With HSE06 hybrid DFT, we obtain for ZnCd3As4P4 (P1) a mean separation ⟨d⟩ between zinc and its 4 closest neighbors of 2.542 Å.
With r2SCAN meta-GGA, we obtain for K2Li2MgZnTe4 (Cm) a mean separation ⟨d⟩ between zinc and its 4 closest neighbors of 2.746 Å and a mean separation ⟨d⟩ between magnesium and its 4 closest neighbors of 2.834 Å.
With r2SCAN meta-GGA, we obtain for MgZnHg4S5Se (Cm) a mean separation ⟨d⟩ between zinc and its 4 closest neighbors of 2.369 Å and a mean separation ⟨d⟩ between mercury and its 4 closest neighbors of 2.580 Å.
Calculations on Sr4MgZnAl2In4 (P1) with r2SCAN meta-GGA yield a mean separation ⟨d⟩ between zinc and its 4 closest neighbors of 2.855 Å.
Calculations on CdZnSSe (Pm) with r2SCAN meta-GGA yield a mean separation ⟨d⟩ between zinc and its 4 closest neighbors of 2.419 Å.
Calculations on Zn2Cd2STe3 (C2) with r2SCAN meta-GGA yield a mean separation ⟨d⟩ between zinc and its 4 closest neighbors of 2.578 Å and a mean separation ⟨d⟩ between cadmium and its 4 closest neighbors of 2.765 Å.
Calculations on CdMgZnTe3 (Cc) with r2SCAN meta-GGA yield a mean separation ⟨d⟩ between zinc and its 4 closest neighbors of 2.661 Å and a mean separation ⟨d⟩ between magnesium and its 4 closest neighbors of 2.792 Å.
Calculations on CdZnHg2Se3Te (Cm) with r2SCAN meta-GGA yield a mean separation ⟨d⟩ between zinc and its 4 closest neighbors of 2.553 Å and a mean separation ⟨d⟩ between mercury and its 4 closest neighbors of 2.705 Å.
With r2SCAN meta-GGA, we obtain for Cs2Na2MgZnO4 (C2) a mean separation ⟨d⟩ between zinc and its 4 closest neighbors of 2.024 Å and a mean separation ⟨d⟩ between magnesium and its 4 closest neighbors of 2.001 Å.
Calculations on Cs2BaCaZnSe4 (Cm) with r2SCAN meta-GGA yield a mean separation ⟨d⟩ between zinc and its 4 closest neighbors of 2.613 Å and a mean separation ⟨d⟩ between calcium and its 4 closest neighbors of 2.776 Å.
With HSE06 hybrid DFT, we obtain for ZnCdSb4 (Pc) a mean separation ⟨d⟩ between zinc and its 4 closest neighbors of 2.693 Å and a mean separation ⟨d⟩ between cadmium and its 4 closest neighbors of 2.828 Å.
With r2SCAN meta-GGA, we obtain for MgZn3Se4 (Amm2) a mean separation ⟨d⟩ between zinc and its 4 closest neighbors of 2.469 Å.